Formula; Space group; System; measured; Functional; Remark; Ionization energy [eV]
MgCd2SeTe2; P3m1; (11-20) surface, 4.5 Å film; -; LDA; -; 5.91
GeO2; -; (101) film, about 7 Å thick, with Se for the outermost O; -; LDA; -; 5.39
α-quartz SiO2; P3221; (0001) surface, 9.1 Å film; SiO2 (amorphous): ionisation energy 9.4 eV; r²SCAN; -; 8.73
AlN; F-43m; (110) surface, 4.6 Å film; AlN (P63mc): ionisation energy 9.5 eV (air-exposed epitaxial film, unchanged after sputter and anneal, synchrotron ARUPS); r2SCAN+rVV10; -; 5.35
Cd5S2SeTe2; R3m; (11-20) facet, 8.7 Å film; -; LAK; -; 5.81
GeSb2Se2Te2; R3m; sheet, 1 layer; -; LAK; doubtful; 5.81
hexagonal-diamond germanium; -; (11-20) facet, 8.1 Å film, hydrogen-capped; -; PBEsol; -; 4.65
GaAs (gallium(III) arsenide); -; (110) facet, 10.2 Å film; ionisation energy 5.47 eV ((110) face, 300 K, photoelectric threshold); LDA; -; 5.13
HfSSe; Cm; sheet, 2 layers; -; LDA; -; 5.86
cubic magnesium stannide; -; (111) facet, 3.9 Å film; -; PBE; -; 3.68
α-lead monoxide; -; sheet, 1 layer; -; LDA; -; 4.96
In2AsSb; R3m; (11-20) facet, 11.2 Å film; -; PBEsol; -; 4.69
monoclinic hafnia; P21/c; (001) facet, 13.1 Å film; -; r²SCAN; -; 7.36
scandium aluminum nitride ScAlN2; C2/m; (010) facet, 4.5 Å film; -; PBEsol; -; 3.84
AlAs (aluminum arsenide); -; (110) film, about 12 Å thick; -; PBE0@PBE; -; 6.10
indium aluminum nitride InAlN2; Cm; (010) facet, 5.0 Å film; -; PBEsol; -; 5.27
rutile magnesium fluoride; P42/mnm; (001) facet, 13.7 Å film; -; r²SCAN; -; 8.27
β-sodium disulfide; P63/mmc; (11-20) facet, 11.3 Å film; -; HSE06@PBE; -; 4.84
rock-salt thallium(I) bromide; -; (001) facet, 6.8 Å film; -; PBE0@PBE; -; 6.54
GeBiSbTe4; R3m; sheet, 2 layers; -; vdW-DF; doubtful; 5.20
NaNO2 (sodium nitrite); Imm2; (010) facet, 8.1 Å film; -; r²SCAN; -; 6.53
CdTe (cadmium telluride); -; (110) facet, 6.8 Å film; ionisation energy 5.78 eV ((110) face, photothreshold); LDA; -; 5.39
CdCl2 (cadmium(II) chloride); R-3m; sheet, 4 layers; -; PBEsol+D3(BJ); -; 7.90
hexagonal La2O3; P-3m1; (10-11) surface, 8.9 Å film; -; HSE06@PBE; -; 3.44
indium gallium antimonide InGa2Sb3; I-4m2; (100) facet, 6.6 Å film; -; HSE06; -; 4.92
In2Ga2AlAs5; Imm2; (100) surface, 4.1 Å film; -; PBE; -; 4.96
indium gallium antimonide InGaSb2; P3m1; (11-20) facet, 8.9 Å film; -; HSE06; -; 5.15
InAs (indium(III) arsenide); -; (110) film, about 9 Å thick; -; PBEsol; -; 4.91
GaP (gallium(III) phosphide); -; (110) facet, 5.8 Å film; ionisation energy 5.98 eV (single crystal, (110) face, 1x1 surface); HSE06@PBE; -; 5.85
SbPO4; P21/m; (010) surface, 14.6 Å film; -; PBE+D3; -; 6.78
Pb2SSe; R-3m; (11-20) facet, 8.6 Å film; -; HSE06@PBE; -; 5.15
tin germanide SnGe; R-3m; (11-20) facet, 6.6 Å film, hydrogen-capped; -; r²SCAN; -; 4.85